Relaxed structures from a DFT study of Zn on Hf's site near the interface of amorphous HfO2 on amorphous InGa3Zn2O8

They can include metastable forms and reference structures, such as a clean host or a free molecule. Learned potentials proposed many of the starting structures, and made any amorphous part.

A periodic cell (Ga60Hf79In20O320Zn41, charge -1, net moment 1 μB), relaxed in HSE06:
520
Lattice="11 11 0 -11 11 0 0 0 25.96" pbc="T T T"
O -4.769 8.413 0.022
O 6.279 8.374 0.007
Ga 0.849 4.851 0.154
Ga 0.859 15.856 0.168
O 0.632 1.349 0.403
O 0.641 12.346 0.396
Ga -9.209 9.371 0.561
Ga 1.797 9.362 0.562
O 4.514 5.75 0.722
O -6.725 10.992 0.669
O 4.293 10.989 0.665
O 4.486 16.758 0.738
O 0.507 19.073 0.822
O -0.734 5.849 0.926
O 0.458 8.114 0.851
O -7.578 8.464 0.917
O 3.436 8.459 0.899
O -0.746 16.849 0.939
Zn -6.24 12.889 0.997
Zn 4.757 12.896 0.991
In -1.25 2.449 1.11
In -1.239 13.429 1.114
O -3.287 9.954 1.298
O 7.693 9.981 1.286
O 1.819 5.517 1.636
O -3.831 5.855 1.701
Zn -3.706 11.84 1.692
Zn 7.282 11.864 1.688
O 1.81 16.509 1.661
O -3.818 16.852 1.7
Zn -3.94 7.97 1.778
Zn 7.07 7.968 1.786
In -1.215 9.792 1.824
In 9.763 9.823 1.831
O -9.983 10.37 1.951
O 1.053 10.375 1.956
Ga -6.514 9.771 2.091
Ga 4.496 9.777 2.095
Ga 1.408 12.286 2.148
O -4.783 13.612 2.143
O 6.21 13.629 2.137
Zn -5.293 15.571 2.079
Zn 5.685 15.589 2.066
Ga 0.507 6.772 2.248
Ga -9.604 12.293 2.15
O -7.856 13.032 2.19
O 3.154 13.027 2.195
Ga 0.494 17.774 2.254
O -1.984 18.806 2.338
O 0.582 3.031 2.402
In 3.467 6.766 2.435
O -2.004 7.771 2.355
O 0.592 14.017 2.409
Ga -2.117 5.63 2.533
O -1.647 11.842 2.478
O 9.336 11.867 2.478
Ga -2.109 16.602 2.523
In 3.447 17.768 2.456
O -2.101 3.74 2.55
O -2.098 14.717 2.552
Zn 2.604 3.853 2.688
Zn 2.609 14.845 2.701
O -5.797 8.077 2.865
O 5.214 8.08 2.86
O -5.232 11.043 2.977
O 5.769 11.058 2.986
O 1.725 7.845 3.124
O 1.7 18.847 3.145
O 4.218 4.918 3.356
O 4.215 15.914 3.369
O -0.409 5.801 3.535
O -7.677 10.17 3.465
O 3.343 10.162 3.48
O -0.416 16.787 3.539
Zn -3.447 13.857 3.618
Zn 7.538 13.894 3.609
Ga 1.511 9.644 3.733
Ga -9.508 9.653 3.73
Zn -6.96 12.005 3.706
Zn 4.044 12.007 3.716
Ga 0.149 4.077 3.892
Ga 0.155 15.066 3.895
O -0.701 9.623 3.968
O -0.714 20.648 3.979
O 1.174 11.741 4.092
O -9.838 11.757 4.083
O -2.812 6.043 4.306
O -2.825 17.061 4.272
In -1.955 7.952 4.499
Ga -4.258 10.64 4.459
Ga 6.74 10.649 4.469
In -0.911 11.774 4.508
In 10.079 11.796 4.51
In -1.959 18.961 4.487
O 1.888 4.291 4.552
O 1.888 15.284 4.567
Ga -5.566 7.872 4.713
Ga 5.431 7.874 4.717
O -3.912 8.876 4.676
O 7.085 8.883 4.673
O 3.473 6.906 4.881
O -2.977 11.949 4.937
O 3.465 17.902 4.882
O -0.756 2.968 5.043
O 8.021 11.953 4.951
O -0.751 13.951 5.038
Ga 3.453 5.062 5.15
O -4.407 14.577 5.07
O 6.597 14.57 5.093
Ga 3.453 16.058 5.162
O 3.68 12.948 5.295
O -7.319 12.951 5.281
Ga -3.78 16.196 5.535
Ga -3.783 5.191 5.563
O 1.611 9.282 5.585
O 1.608 20.303 5.583
O -5.105 6.435 5.719
O 5.899 6.436 5.718
O -5.134 11.223 5.965
O 5.865 11.226 5.979
In -9.099 12.242 6.026
In 1.905 12.219 6.035
Ga 2.767 8.019 6.144
Ga 2.756 19.028 6.128
Zn -5.935 13.909 6.16
Zn 5.063 13.903 6.177
O -6.431 8.69 6.334
O 4.577 8.682 6.345
O -1.252 18.889 6.431
O -1.269 7.891 6.452
O -0.197 0.326 6.559
O -0.193 11.302 6.561
Zn 0.026 9.298 6.709
Zn 0.011 20.32 6.689
Ga -0.549 3.398 6.813
O 4.064 4.53 6.818
Ga -3.559 12.081 6.761
Ga 7.443 12.085 6.77
Ga -0.543 14.393 6.804
O 4.069 15.531 6.833
Ga -6.262 10.374 7.109
Ga 4.746 10.361 7.121
O -3.028 16.179 7.236
O 1.054 2.635 7.321
O -0.455 5.144 7.297
O -3.051 5.183 7.278
O 1.049 13.612 7.326
O -0.443 16.137 7.285
Zn -5.34 7.234 7.418
Zn 5.684 7.211 7.433
O -7.975 10.998 7.386
O 3.031 10.982 7.399
O -4.678 13.316 7.55
O -1.908 2.326 7.58
Ga -1.874 6.61 7.626
O -1.903 13.313 7.559
O 6.325 13.316 7.571
Ga -1.878 17.62 7.609
O 2.052 7.429 7.724
O 2.05 18.43 7.709
O -2.69 10.751 7.78
O 8.31 10.752 7.787
O -3.592 7.647 8.221
O 7.435 7.646 8.195
Ga -1.086 11.643 8.195
Ga 9.911 11.644 8.201
Zn 0.926 5.895 8.295
Zn 0.926 16.899 8.283
O -5.217 10.398 8.598
O 5.793 10.382 8.609
In -3.298 14.606 8.643
In -3.309 3.603 8.685
O 0.424 9.787 8.674
O 0.411 20.81 8.662
Ga 4.212 4.669 8.755
Ga 4.205 15.671 8.772
O -6.454 6.661 8.888
O 4.548 6.653 8.892
Ga -3.551 9.411 8.851
Ga 7.459 9.392 8.854
Ga -8.797 10.345 8.907
Ga 2.21 10.326 8.922
Zn 1.785 2.661 9.031
Zn 1.778 13.647 9.031
O -7.222 13.88 9.146
O 3.772 13.876 9.149
O -0.798 6.896 9.218
Zn 5.484 12.533 9.178
Zn -5.526 12.553 9.178
O -0.794 17.898 9.199
Ga 2.854 18.396 9.448
Ga 2.859 7.38 9.47
O -4.974 15.638 9.489
O 2.369 5.461 9.601
O -7.538 9.183 9.579
O 3.467 9.168 9.603
O 6.01 15.638 9.553
O 2.378 16.465 9.596
Ga -0.267 8.69 10.037
O -9.037 11.786 9.975
O 1.962 11.771 9.984
O -1.071 11.978 10.026
O 9.903 11.982 10.029
O -3.79 13.032 10.046
Ga -0.273 19.692 10.013
O -2.051 9.322 10.122
O 8.95 9.306 10.128
O 7.184 13.054 10.097
In -4.68 6.64 10.193
In 6.288 6.596 10.255
O -2.099 15.149 10.382
O -2.144 4.163 10.45
O -4.578 8.832 10.47
O 6.431 8.802 10.47
O 1.349 7.825 10.627
O 1.343 18.835 10.594
O 1.095 3.159 10.749
Ga -1.449 5.868 10.685
Ga -6.13 9.895 10.674
Ga 4.887 9.878 10.678
Ga -1.444 16.857 10.657
O -6.166 11.715 10.767
O 4.836 11.7 10.757
O 1.133 14.147 10.768
Ga -2.675 11.92 10.996
Ga 8.316 11.934 11.02
Zn -10.507 11.457 11.136
O -2.858 6.864 11.159
Zn 0.498 11.443 11.157
In -7.671 13.007 11.226
In 3.335 12.998 11.2
O -2.856 17.842 11.156
Ga 1.837 4.799 11.417
Ga 1.848 15.811 11.407
Zn -3.73 14.453 11.5
Zn 7.244 14.477 11.578
O 3.52 4.017 11.699
O -0.035 5.334 11.7
Ga -3.054 8.822 11.675
Ga 7.947 8.787 11.681
O 3.542 15.024 11.689
O -0.022 16.329 11.679
O 0.098 20.605 11.847
O -5.913 6.679 11.867
O 5 6.676 11.87
O 0.088 9.595 11.857
In -0.719 3.155 12.049
In -0.702 14.137 12.03
O -3.318 10.692 12.191
O 7.719 10.669 12.207
O -6.475 9.382 12.384
O 4.588 9.413 12.405
Ga 1.153 8.024 12.524
O -2.589 13.094 12.468
O 8.35 13.098 12.508
Ga 4.725 16.068 12.534
Ga 1.132 19.044 12.489
Ga 4.724 5.032 12.586
O -0.05 1.278 12.807
O 2.092 6.291 12.847
O 0.041 12.296 12.848
O -4.712 15.189 12.827
O 2.112 17.339 12.81
O -8.219 11.94 12.912
O 2.861 11.966 12.932
O 6.219 15.124 12.984
Zn 5.672 8.017 13.202
Zn -5.3 8.069 13.184
O 1.23 3.692 13.332
O 1.305 14.754 13.336
O -0.398 7.409 13.433
O -3.395 8.238 13.356
O 7.588 8.218 13.369
O -0.417 18.418 13.395
Zn -0.64 10.41 13.465
Zn 10.377 10.407 13.466
Zn -7.534 10.237 13.631
Zn 3.467 10.202 13.634
O -1.325 4.215 13.815
O -1.279 15.202 13.789
Hf 0.244 5.513 13.884
Hf 0.242 16.538 13.856
Hf 1.522 1.909 14.112
O 2.153 8.589 14.06
Hf 7.419 11.8 14.091
Hf -3.598 11.864 14.092
Hf 1.629 12.989 14.092
O 2.104 19.634 14.054
O 4.345 5.225 14.393
O 4.3 16.262 14.374
Zn -2.075 7.473 14.532
Zn -2.132 18.401 14.541
Hf 3.225 6.817 14.727
O -2.1 10.695 14.721
O 8.929 10.668 14.74
O 5.744 13.031 14.71
O -5.24 13.064 14.707
Hf 3.181 17.947 14.702
Zn -5.106 15.015 14.801
O -6.074 7.952 14.96
O 4.903 7.974 14.986
O 0.467 10.666 15.079
O -10.442 10.841 15.055
Hf 5.723 15.017 15.054
O -4.874 10.634 15.269
O 6.118 10.633 15.27
O -2.475 13.127 15.326
O 8.457 13.119 15.345
O 1.655 16.709 15.346
O 1.646 5.632 15.384
O -7.671 10.593 15.528
O 3.273 10.627 15.517
O -8.052 13.386 15.513
O 3.094 13.508 15.494
O -3.677 5.033 15.615
O -0.925 5.933 15.633
O -3.701 16.085 15.611
O -0.947 16.956 15.593
O 0.318 2.254 15.736
Hf -1.853 4.068 15.822
O 0.516 13.073 15.78
Hf -1.971 15.107 15.755
Hf 1.604 9.411 16.122
Hf -9.406 9.479 16.149
Hf -1.041 11.816 16.096
Hf 9.935 11.852 16.112
Hf 4.609 11.997 16.11
Hf -6.37 12.06 16.052
O -3.046 7.896 16.154
O -3.107 18.8 16.208
Hf -4.834 8.872 16.42
Hf 6.141 8.877 16.43
O 2.697 7.62 16.617
O 2.722 18.703 16.59
O -0.007 8.102 16.731
O -0.003 19.107 16.694
O 5.399 14.953 17.047
O -0.042 15.087 16.997
Hf 0.649 17.182 17.045
Hf 1.815 3.002 17.145
O -0.051 4.118 17.099
Hf 0.683 6.199 17.089
Hf 1.837 13.976 17.15
O -5.581 15.191 17.334
O -5.514 7.173 17.538
O -0.934 10.377 17.526
O 10.141 10.379 17.491
O 5.458 7.253 17.581
O -5.059 12.22 17.602
O 5.953 12.221 17.614
Hf -4.116 16.709 17.605
O -2.561 4.26 17.735
Hf -1.866 8.482 17.746
O -2.532 15.316 17.703
Hf -1.86 19.495 17.733
Hf -4.158 5.604 17.805
O -1.485 1.817 17.897
O -3.517 9.682 17.897
O 7.503 9.72 17.87
O 4.934 9.751 17.918
O -8.825 10.09 17.896
O 2.175 10.052 17.884
O -1.466 12.83 17.876
O -7.485 12.931 17.899
O 3.493 12.854 17.88
O 2.161 4.835 18.031
O -6.038 9.681 17.96
O 2.157 15.83 17.992
Hf -7.309 8.07 18.43
Hf 3.667 8.091 18.434
O 1.061 1.755 18.529
O 1.054 12.776 18.579
O -2.771 6.832 18.69
O -2.733 17.865 18.683
Hf -5.709 13.808 18.828
Hf 5.267 13.831 18.805
Hf -0.953 3.633 18.92
O -0.255 5.758 18.935
Hf -0.952 14.65 18.853
O -0.242 16.76 18.888
O 1.639 7.514 19.008
O 1.665 18.521 18.99
Hf -4.607 10.906 19.196
Hf 6.397 10.932 19.2
Hf -0.94 11.431 19.253
Hf 10.072 11.392 19.252
Hf -8.314 11.509 19.295
Hf 2.66 11.479 19.304
O -4.939 15.83 19.332
O 6.093 15.736 19.442
O -0.859 19.462 19.531
O -0.885 8.411 19.563
O 3.804 6.459 19.687
O 3.832 17.426 19.651
O -4.067 13.093 19.823
O 6.898 13.085 19.811
Hf 1.756 5.621 19.924
Hf 1.77 16.626 19.897
O -6.366 11.912 19.986
O 4.613 11.933 19.987
O -7.74 9.406 20.098
O 3.261 9.423 20.099
O -2.649 10.796 20.11
O 8.349 10.795 20.109
O -10.207 10.797 20.181
O 0.765 10.765 20.155
O -2.146 15.517 20.242
O 0.732 3.878 20.325
O -2.136 4.509 20.307
O 0.72 14.907 20.314
O -1.104 2.049 20.449
O 4.174 14.44 20.432
Hf -1.552 17.493 20.411
Hf -1.556 6.499 20.451
Hf 0.943 8.762 20.517
O -1.154 13.091 20.468
O -6.757 14.439 20.46
Hf 0.974 19.774 20.5
O -4.867 9.74 20.917
O 6.132 9.744 20.923
O -8.604 12.606 21.122
O 2.344 12.59 21.135
Hf 4.702 5.342 21.175
Hf 4.715 16.325 21.176
O 0.388 6.784 21.291
O -2.955 7.686 21.337
Hf -3.344 14.234 21.295
Hf 7.548 14.283 21.279
O 0.396 17.8 21.255
O -2.934 18.685 21.32
Hf 0.583 2.255 21.513
Hf 0.552 13.312 21.521
O 2.642 16.601 21.73
O 2.638 5.577 21.756
Hf -2.916 9.631 21.797
Hf 8.092 9.627 21.795
Hf -6.633 9.055 21.865
Hf 4.366 9.054 21.859
O -0.743 9.473 21.934
O -4.37 15.909 21.879
O -0.744 20.487 21.92
O -4.397 4.925 21.996
O -5.737 7.186 22.007
O 5.282 7.183 22.013
Hf -6.768 13.008 22.01
Hf 4.188 13.003 21.988
O 2.277 8.432 22.141
O 2.271 19.444 22.149
O -1.899 5.731 22.527
O -6.743 10.969 22.54
O 4.227 10.964 22.529
O -4.757 13.155 22.527
O 6.195 13.161 22.518
O -1.893 16.684 22.461
O -2.329 2.792 22.902
O -6.76 14.97 22.909
O 4.206 14.969 22.895
Hf -3.776 17.668 22.919
Hf -3.796 6.697 22.96
O -2.284 13.791 22.961
O 0.479 3.435 23.117
Hf 1.622 6.771 23.073
O 0.474 14.475 23.132
Hf 1.616 17.77 23.056
O 0.432 0.918 23.233
O 0.414 11.939 23.238
O -3.892 8.743 23.453
O 7.165 8.702 23.466
O -2.348 10.742 23.487
O 8.654 10.741 23.49
Hf -0.353 10.155 23.735
Hf -0.357 21.146 23.728
Hf -1.325 4.32 23.811
Hf -1.345 15.376 23.867
O 0.337 8.216 23.978
O -6.762 8.925 24.02
O 4.266 8.929 24.014
O -7.833 12.708 24.024
O 3.157 12.709 24.026
O 0.315 19.208 23.96
O 5.78 5.963 24.443
O 3.089 6.358 24.412
Hf -3.896 13.215 24.426
Hf 7.087 13.23 24.407
O 3.08 17.358 24.4
O 0.282 5.788 24.488
O -5.237 5.976 24.474
O 0.296 16.796 24.504
Hf -7.072 10.861 24.569
Hf 3.921 10.864 24.562
Hf 1.271 2.158 24.672
O -4.915 11.319 24.727
O 6.084 11.321 24.702
Hf 1.261 13.177 24.668
O -2.539 17.627 24.711
Hf 4.131 4.482 24.782
O -2.606 6.766 24.771
Hf 4.124 15.491 24.769
O -2.986 3.998 24.973
O -9.078 10.318 24.975
O 1.931 10.304 24.973
O -3 14.975 25.013
Hf -3.515 9.923 25.129
Hf 7.481 9.93 25.124
Hf 4.622 7.456 25.344
Hf -0.824 7.362 25.381
Hf -6.404 7.46 25.362
O -5.591 14.012 25.416
O 5.409 14.023 25.407
Hf -0.82 18.365 25.39
O -0.342 3.491 25.515
O 2.312 3.82 25.456
O -1.402 9.433 25.492
O -0.337 14.5 25.537
O 2.319 14.825 25.465
O -1.411 20.417 25.5
Zn -3.778 5.53 25.791
Zn -3.798 16.528 25.791
O -2.774 12.344 25.909
O 8.213 12.374 25.899
